Task: estimate the MACE-MPA-0 (machine-learned potential) result for Y3NiIn5 [P-62m].
Answer: incompressibility 63 GPa

Q: What does r²SCAN+D3(BJ) give for V2ReS6 [Cm]?
A: The incompressibility is 59 GPa.

Task: estimate the PET-OMAD-S (machine-learned potential) result for BeCdGe2P4 [I-4].
Answer: incompressibility 79 GPa

Q: What does PET-OMat-S (machine-learned potential) give for AuPd2In2 [I4mm]?
A: The incompressibility is 87 GPa.

Q: What does PET-OMAD-S (machine-learned potential) give for Sc3Cu2Zn [P4/mmm]?
A: The incompressibility is 85 GPa.

Q: What does DFT (PBEsol) give for In2Al4As3Sb3 [P3m1]?
A: The incompressibility is 56 GPa.

Task: estimate the MACE-MPA-0 (machine-learned potential) result for Lu4AsSb2Bi [P2/m].
Answer: incompressibility 65 GPa

Q: What does MACE-MPA-0 (machine-learned potential) give for Cu2CdSnSTe3 [Cm]?
A: The incompressibility is 44 GPa.

Task: estimate the MACE-MPA-0 (machine-learned potential) result for TiRh4In3 [I4/mmm] (remark: doubtful: it relaxed to a cell whose proportions differ from the given one's by over 8%).
Answer: incompressibility 128 GPa

Task: estimate the DFT (PBEsol) result for Nb2TaVGe2 [Immm] (in the unit cell of Zr2TaVGe2).
Answer: incompressibility 133 GPa

Q: What does DFT (PBEsol) give for CrNi3S4 [P-43m]?
A: The incompressibility is 66 GPa.

Task: estimate the DFT (PBEsol) result for Co2O [Pnnm].
Answer: incompressibility 192 GPa